First-principles data

formula  space group  case  experiment  theory  remark  result
tetragonal BaSi₂  I4₁/amd  -  BaSi2 (Pnma): formation enthalpy = -36.6 kcal/mol (298 K)  revPBE  doubtful: it includes the strain energy of another functional's geometry  formation enthalpy -0.3 eV per atom
monoclinic ZrTiGeSi₃(1 0 0)  C2  film thickness 6.6 Å  -  DFT (r2SCAN)  -  surface energy σ 1.6 J/m2
orthorhombic TaNbAsP  Imm2  -  -  PET-MAD-S 1.6 (machine-learned potential)  -  volume 17 Å^3/atom
orthorhombic Ta₂W₂Mo(0 1 0)  Fmm2  film thickness 6.8 Å  -  DFT (r2SCAN)  doubtful: it includes the strain energy of another functional's geometry  surface energy σ 3.1 J/m2
tetragonal MnFeNi(1 1 0)  I4mm  film thickness 6.9 Å  -  r2SCAN+rVV10  -  magnetic moment per atom 2.4 μB/atom
tetragonal Mg₃SeTe₂  I4̄m2  Mn dopant on a Mg site (next to 2 Se and 2 Te), dopant: Mn, 6.67%  -  LAK  -  net spin magnetisation per cell 5 Bohr magnetons; maximum local spin moment 4.416 Bohr magnetons
monoclinic SnSi₂Ge₃  Cm  -  -  DFT-PBEsol  -  lattice parameter a 17.66 Å; b 4.045 Å; c 8.111 Å; β (conventional cell) 103.3 degrees
monoclinic ZrTiSe₄  P2/m  two-dimensional (2D) nanosheet, 1L  -  PET-MAD-S 1.6 (machine-learned potential)  doubtful: it includes the strain energy of another functional's geometry  formation enthalpy -1.4 eV per atom
CdAl2Se4  Fd-3m  neutral Al interstitial, 28-atom cell  -  DFT-PBEsol  -  maximum host-atom displacement 1.869 Å
orthorhombic TaWSi₄(0 1 0)  Cmmm  film thickness 4.0 Å  -  PW91  doubtful: it includes the strain energy of another functional's geometry  surface energy σ 2.2 J/m2
monoclinic Pt₃Zn₃Ge₂  Pm  Mg dopant on a Zn site (next to 5 Pt and 1 Zn), site fraction 1/12  -  DFT-PBEsol  -  lattice parameter a 5.434 Å; b 4.023 Å; c 5.718 Å; average distance from the dopant site to its 6 nearest neighbors 2.693 Å; change in average atomic volume 0.000 %
rhombohedral Mg₂CdZnO₄  R3m  -  -  PBE+D3(BJ)  doubtful: it includes the strain energy of another functional's geometry  formation enthalpy -2.0 eV per atom
rhombohedral KBrF₆(112̄0)  R3̄  film thickness 3.8 Å  -  DFT (LDA)  -  calculated VBM–CBM gap 3.8 eV
orthorhombic Ti₃VO₈  Cmmm  -  -  DFT (LDA)  -  maximum local spin moment 0.888 Bohr magnetons
trigonal CdHgZn₂S₄(112̄0)  P3m1  film thickness 5.9 Å  -  DFT (r2SCAN)  doubtful: it includes the strain energy of another functional's geometry  surface energy σ 0.4 J/m2
β-GaS  -  two-dimensional (2D) nanosheet, 1L  -  DFT (r2SCAN)  -  electron affinity χ 3.7 eV
trigonal GaAlP₂(112̄0)  P3m1  film thickness 9.7 Å  -  revPBE+D3(BJ)  -  electron affinity χ 3.9 eV
monoclinic Co₂Ni₂GeSi₃  Pm  -  -  DFT-PBEsol  -  volume 12 Å^3/atom
monoclinic CoGe(1 0 0)  -  film thickness 11.4 Å  -  DFT-PBEsol  -  average nearest-neighbour interatomic distance 2.349 Å; extent of the slab's atomic coordinates along the surface normal 10.06 Å; closest atom–atom distance 2.287 Å
monoclinic Mo₂SSeTe₂  Cm  -  -  DFT (r2SCAN)  -  calculated maximum bandgap in the neighbourhood of the Fermi energy 0.616 eV; calculated electronic gap between occupied and empty levels 0.616 eV
rhombohedral In₂CTe(112̄0)  R3m  film thickness 7.9 Å  -  DFT-PBE  -  E_vac − E_VBM 4.7 eV
monoclinic ZrO₂  -  neutral O vacancy (4-fold site), 24-atom cell, O-rich growth conditions  -  DFT-PBEsol  doubtful: it includes the strain energy of another functional's geometry  defect formation enthalpy ΔH_f 6.3 eV
orthorhombic HfPtSi₂  Pmc2₁  -  -  DFT (r2SCAN)  doubtful: it includes the strain energy of another functional's geometry  formation enthalpy -0.6 eV per atom
rhombohedral TiCrC₂  R3̄m  neutral Ti-on-Cr antisite, 28-atom host supercell  -  DFT-PBEsol  -  density of states within about 0.4 eV of the Fermi energy 0.507 states/eV per atom